Calculated properties

r2SCAN run on Mo₂SiO₆ (P2₁) finished: E_f = -2.37 eV atom⁻¹
r2SCAN+rVV10 run on LaCu₃O₂(CO₃) (Pcca) finished: E_f = -1.64 eV atom⁻¹
r2SCAN+rVV10 run on NiSe₄ (nickel selenide) (P1) finished: E_f = -0.18 eV atom⁻¹
r2SCAN+rVV10 run on CuMnOSe (P1̄) finished: E_f = -1.06 eV atom⁻¹
r2SCAN+rVV10 run on Al₄As₂Se₃ (Imm2) finished: E_f = -0.81 eV atom⁻¹
r2SCAN run on intermetallic TaAu₂ (P4/nmm) finished: E_f = -0.10 eV atom⁻¹
r2SCAN+rVV10 run on HgNbSe₃ (mercury niobium selenide) (Cmcm) finished: E_f = -0.58 eV atom⁻¹
r2SCAN+U+rVV10 run on K₂VO(SO₄)₂ (Cc) finished: E_f = -2.01 eV atom⁻¹
r2SCAN run on intermetallic Co₂Ga₃ (P4̄c2) finished: E_f = -0.01 eV atom⁻¹
r2SCAN run on Hf₆Zr₂C (hafnium zirconium carbide) (R3̄m) finished: E_f = -0.24 eV atom⁻¹
r2SCAN run on HfNbS (hafnium niobium sulfide) (P4/nmm) finished: E_f = -1.08 eV atom⁻¹
r2SCAN+U run on Cu₂NiF₈ (copper nickel fluoride) (Pbcn) finished: E_f = -1.82 eV atom⁻¹
r2SCAN run on TbTiTaN₄ (terbium titanium tantalum nitride) (P4/nmm) finished: E_f = -1.57 eV atom⁻¹
r2SCAN+U run on NiPd2O3 (P1) finished: E_f = -0.74 eV atom⁻¹
r2SCAN run on Zn₃MoO₅ (zinc molybdenum oxide) (P3) finished: E_f = -1.74 eV atom⁻¹
r2SCAN+rVV10 run on YNbPd₂Se₅ (yttrium niobium palladium selenide) (P4/mmm) finished: E_f = -0.88 eV atom⁻¹
r2SCAN run on La5Rh3Se2 (R-3m) finished: E_f = -1.32 eV atom⁻¹
r2SCAN+U run on CuCrTiO₄ (copper chromium titanium oxide) (C2/m) finished: E_f = -2.37 eV atom⁻¹
r2SCAN run on Mg₂Ta₂O₅ (magnesium tantalum oxide) (C2/m) finished: E_f = -2.69 eV atom⁻¹
r2SCAN+U run on Y2Co(SO4)2(TeO3)2 (P-1) finished: E_f = -2.14 eV atom⁻¹
r2SCAN run on Mg2ZrO3 (P63/mmc) finished: E_f = -2.87 eV atom⁻¹
r2SCAN+rVV10 run on LaSnTaO₆ (lanthanum tin tantalum oxide) (P2₁/c) finished: E_f = -2.98 eV atom⁻¹
HSEsol run on CsBPO₄F (P3) finished: E_f = -2.63 eV atom⁻¹
r2SCAN run on BaGa₅Si₃ (barium gallium silicide) (P1) finished: E_f = -0.24 eV atom⁻¹
r2SCAN+U run on Mg₄Mo₂O₉ (magnesium molybdenum oxide) (C2/c) finished: E_f = -2.55 eV atom⁻¹
r2SCAN+rVV10 run on CeNb₂Sb₄ (cerium niobium antimonide) (P4/mmm) finished: E_f = -0.37 eV atom⁻¹
r2SCAN run on Sr₃WCr₂MnCu₂ (P3̄m1) finished: E_f = 0.01 eV atom⁻¹
r2SCAN+rVV10 run on W₃S₇ (tungsten sulfide) (P2) finished: E_f = -0.80 eV atom⁻¹
r2SCAN run on TaReC (P4/nmm) finished: E_f = -0.50 eV atom⁻¹
r2SCAN+rVV10 run on Ca₂TeBr₂ (P3̄m1) finished: E_f = -2.14 eV atom⁻¹
r2SCAN+rVV10 run on thiodithiazyl dichloride (P2₁), no spin finished: E_f = 0.13 eV atom⁻¹
r2SCAN+rVV10 run on ZnMnCrTe₃ (zinc manganese chromium telluride) (P3m1) finished: E_f = -0.45 eV atom⁻¹